First-principles data

compound, space group, method, enthalpy of formation [eV per atom]
YZnPb, P63/mmc, PBEsol, -0.47
Ga2Al2NAs3, P3m1, PBEsol, -0.28